First-principles data

N diffusion along the coincidence interface of Ru(0001) with β-Si3N4(0001) (25:3 coincidence cell, rotation angle 30°, Si₃N₄ strained by 2.6% and 2.6%) was studied in r²SCAN (remark: this method missed its lab check; an idealized interface), where its energy of the substitutional N above the most stable state of N there equals 1.44 eV and its energy of the interstitial N above the most stable state of N there equals 0.00 eV.
Within PBEsol, N diffusion along the coincidence interface of Mo(110) with Ru(0001) (matched at 15:16 surface cells, rotated by 24.7°, Ru strained by 3% and 0.9%) (remark: the same calculation in r2SCAN missed its lab check; an idealized interface) is found to have an energy of the substitutional N above the most stable state of N there of 0.88 eV and an energy of the interstitial N above the most stable state of N there of 0.00 eV.
N interface diffusion at the Cu(111) ∥ α-Al₂O₃(0001) CSL interface (Al-terminated) (13:4 coincidence cell, rotation angle 13.9°, Al₂O₃ strained by -4.2% and -4.2%) was studied in r²SCAN (remark: this method missed its lab check; an idealized interface; the cell's two interfaces act on each other across the thin layer), where its energy of the substitutional N above the most stable state of N there equals 0.12 eV and its energy of the interstitial N above the most stable state of N there equals 0.00 eV.
Within r²SCAN, diffusion of nitrogen along the Σ5 (210)[001] symmetrical tilt grain boundary in body-centered cubic tungsten (remark: this method missed its lab check) is found to have an energy of the substitutional N above the most stable state of N there of 1.03 eV and an energy of the interstitial N above the most stable state of N there of 0.00 eV.